Calculated properties

GW (G₀W₀@HSE06) gives Rb₂SrSn₂S₄ (C2/m, No. 12) a calculated band gap of 1.94 eV. GGA-PBEsol gives LaNi4Co (Cmmm) a net magnetic moment of 0.42 μB per atom. GGA-PBEsol gives MnPt₃Ni₄ (P4/mmm, No. 123) (+0.5% biaxial strain in the (001) plane) (remark: not the ground state) a volume of 12.6 Å³ per atom. HSE06+D3(BJ) predicts that ordered Sb₂S₀.₅Se₀.₅Te₂ (Cm, No. 8) (remark: doubtful: it includes the strain energy of another functional's geometry) has a formation energy of -0.15 eV per atom. r²SCAN predicts that TaWMo₂C₄ (P3m1, No. 156) (+1% biaxial strain in the (0001) plane) has a density of states within about 0.2 eV of the Fermi level of 0.327 states/eV per atom, an energy relative to the unstrained cell of 5.186 meV/atom and a mean in-plane stress, positive in tension of 7.574 GPa. GGA-PBEsol gives KMnC₃N₃ (Fm3̄m, No. 225) a calculated band gap of 0.00 eV. GGA-PBEsol predicts that ordered In₀.₈Al₀.₂Sb₀.₄As₀.₆ (R3m, No. 160) has a formation energy of -0.14 eV per atom. GGA-PBEsol gives K2HgSiTe4 (I-42m) (+0.75% uniaxial strain along [001]) an energy relative to the unstrained cell of 0.247 meV/atom and a uniaxial stress, positive in tension of 0.347 GPa. r²SCAN gives Ca3Nb2O8 (R-3m) a volume of 14.5 Å³ per atom. HSE gives Sc₂MnAlO₆ (R3, No. 146) a net magnetic moment of 0.40 μB per atom. r²SCAN gives C₈O₄Se₂ (Pnnm, No. 58) (at 0.5 GPa) a calculated smallest direct gap of 1.375 eV. r²SCAN gives La₄Ag₅Au (Amm2, No. 38) an elastic Debye temperature of 150.9 K.